1. Be3MgS3Se (space group Pmm2, orthorhombic): DFT (r2SCAN) transverse sound velocity v_t of the polycrystalline aggregate 4.038 km s⁻¹, Debye temperature derived from elastic moduli 520.1 K
2. O3SrZn2 (space group Immm, orthorhombic): DFT (PBEsol) transverse sound velocity v_t of the polycrystalline aggregate 3.079 km s⁻¹, Debye temperature derived from elastic moduli 445.4 K
3. Cd2HgS4Zn (space group P1, triclinic): SevenNet-0 (machine-learned potential) transverse sound velocity v_t of the polycrystalline aggregate 1.804 km s⁻¹, Debye temperature derived from elastic moduli 207.1 K
4. Mg2Sn2PAs3 (space group Cc): MACE-MPA-0 (machine-learned potential) transverse sound velocity v_t of the polycrystalline aggregate 1.854 km s⁻¹, Debye temperature derived from elastic moduli 205.9 K
5. CuSTeY (space group P21/c, monoclinic): DFT (PBEsol) transverse sound velocity v_t of the polycrystalline aggregate 2.370 km s⁻¹, Debye temperature derived from elastic moduli 286.6 K
6. Ag2BeSnTe4 (space group P1, triclinic): MACE-MPA-0 (machine-learned potential) transverse sound velocity v_t of the polycrystalline aggregate 1.452 km s⁻¹, Debye temperature derived from elastic moduli 154.7 K
7. CoPd3 (space group P4/nmm, tetragonal): DFT (PBEsol) transverse sound velocity v_t of the polycrystalline aggregate 2.525 km s⁻¹, Debye temperature derived from elastic moduli 353.8 K
8. AgScSe4Sn2 (space group P-1, triclinic), P-1-ordered: PET-OMat-S (machine-learned potential) transverse sound velocity v_t of the polycrystalline aggregate 1.594 km s⁻¹, Debye temperature derived from elastic moduli 181.4 K
9. HfPbRb2Se4 (space group P-1, triclinic), P-1-ordered: PET-MAD-S 1.6 (machine-learned potential) transverse sound velocity v_t of the polycrystalline aggregate 1.894 km s⁻¹, Debye temperature derived from elastic moduli 201.1 K
10. Ni3Zn (space group I4/mmm, tetragonal): DFT (r2SCAN) transverse sound velocity v_t of the polycrystalline aggregate 2.965 km s⁻¹, Debye temperature derived from elastic moduli 443.9 K
11. inverse spinel Fe2MgO4 (space group Imma, orthorhombic): hybrid DFT (HSE06) transverse sound velocity v_t of the polycrystalline aggregate 4.352 km s⁻¹, Debye temperature derived from elastic moduli 662.4 K
12. AgSnU (space group P63/mmc, hexagonal): DFT (PBEsol) transverse sound velocity v_t of the polycrystalline aggregate 1.950 km s⁻¹, Debye temperature derived from elastic moduli 234.8 K
13. Cu2CdSiS3Se (space group Cm): DFT (r2SCAN) transverse sound velocity v_t of the polycrystalline aggregate 2.534 km s⁻¹, Debye temperature derived from elastic moduli 312.3 K
14. Co2Sc3Zn (space group P4/mmm, tetragonal): DFT (r2SCAN) transverse sound velocity v_t of the polycrystalline aggregate 3.333 km s⁻¹, Debye temperature derived from elastic moduli 430.9 K
15. TaTi3V6W2 (space group R-3m, rhombohedral), R-3m site ordering, fraction of unlike pairs = 50%: SevenNet-l3i5 (machine-learned potential) transverse sound velocity v_t of the polycrystalline aggregate 2.198 km s⁻¹, Debye temperature derived from elastic moduli 296.7 K
16. ordered ZnS0.75Te0.25 (space group Pm, monoclinic): DFT (PBEsol) transverse sound velocity v_t of the polycrystalline aggregate 2.521 km s⁻¹, Debye temperature derived from elastic moduli 303.1 K